{"formula": "CoIr3", "sg": "Pmm2", "xc": "r2SCAN meta-GGA", "bulk modulus B_0 [GPa]": 325}
{"formula": "Rb2AcF6", "sg": "Immm", "xc": "r2SCAN meta-GGA", "average QTAIM atomic volume of Rb [Å³]": 25.4, "average QTAIM atomic volume of Ac [Å³]": 20.9, "average QTAIM atomic volume of F [Å³]": 17.0}
{"formula": "V5Zn", "sg": "Cmmm", "xc": "r2SCAN meta-GGA", "N_3d(E_F) of V in states/(eV·V atom)": 1.25, "N_3d(E_F) of Zn in states/(eV·Zn atom)": 0.017}
{"formula": "monoclinic C2H6N6O2", "sg": "Cc, monoclinic", "xc": "r2SCAN+rVV10", "effective electron mass at 6° to the ab-plane normal [m₀]": 12, "m_e* along b [m₀]": 36, "m_e* (6° from [100]) [m₀]": 46}
{"formula": "orthorhombic Rb5SiAs3", "sg": "Pnma, orthorhombic", "xc": "r2SCAN+rVV10", "centroid of the occupied As 4p PDOS (E_VBM = 0) [eV]": -1.42}
{"formula": "orthorhombic Li5Au6Sn", "sg": "Immm, orthorhombic", "xc": "r2SCAN meta-GGA", "average Bader charge of Li [e]": 0.87, "average Bader charge of Au [e]": -0.82, "average Bader charge of Sn [e]": 0.59}
{"formula": "orthorhombic SrAgScTe3", "sg": "Cmcm, orthorhombic", "xc": "r2SCAN+rVV10", "bulk modulus B_0 [GPa]": 44}
{"formula": "Ag2AuSn", "sg": "I-4m2", "xc": "r2SCAN meta-GGA", "electric field gradient (EFG) V_zz at tin nuclei [×10²¹ V/m²]": 4.21, "electric field gradient asymmetry η at the tin nucleus": 0.00}
{"formula": "rhombohedral La7Mo7O30", "sg": "R-3, rhombohedral", "xc": "r2SCAN+U", "effective valence band density of states (300 K) [per cm³]": 6.5e+20, "energy separation to the next valence band of the same spin [eV]": 0.25, "absolute energy difference between the majority- and minority-spin VBMs [eV]": 1.76}
{"formula": "CuTi2O2(PO4)2", "sg": "P21/c", "xc": "r2SCAN meta-GGA", "saturation magnetic polarisation J_s [T]": 0.066}
{"formula": "trigonal BaFeIrO6", "sg": "P312, trigonal", "xc": "HSE06 hybrid DFT", "magnitude of the largest Fe magnetic moment within atomic spheres [μ_B]": 3.58, "magnitude of the largest Ir magnetic moment within atomic spheres [μ_B]": 1.12, "magnitude of the largest O magnetic moment within atomic spheres [μ_B]": 0.27}
{"formula": "monoclinic Ir3Cu", "sg": "C2/m, monoclinic", "xc": "r2SCAN meta-GGA", "imaginary part of the interband dielectric function at 0.5 eV": 106, "imaginary part of the interband dielectric function at 0.75 eV": 104, "imaginary part of the interband dielectric function at 1 eV": 79, "imaginary part of the interband dielectric function at 1.25 eV": 72, "imaginary part of the interband dielectric function at 1.5 eV": 64, "imaginary part of the interband dielectric function at 2 eV": 36}
{"formula": "CePtZn", "sg": "Pnma", "xc": "r2SCAN meta-GGA", "average Bader charge of Ce [e]": 1.48, "average Bader charge of Pt [e]": -1.55, "average Bader charge of Zn [e]": 0.07}
{"formula": "orthorhombic Ca2NiRhZn", "sg": "Imm2, orthorhombic", "xc": "r2SCAN meta-GGA", "density of states at the Fermi energy [per eV per atom]": 0.42}
{"formula": "monoclinic AgCuCrF6", "sg": "C2/c, monoclinic", "xc": "r2SCAN+U", "average QTAIM atomic volume of Ag [Å³]": 20.2, "average QTAIM atomic volume of Cu [Å³]": 9.1, "average QTAIM atomic volume of Cr [Å³]": 7.5, "average QTAIM atomic volume of F [Å³]": 14.2}
{"formula": "orthorhombic Gd2Ni2Al", "sg": "Immm, orthorhombic", "xc": "r2SCAN meta-GGA", "E_f [eV/atom]": -0.47}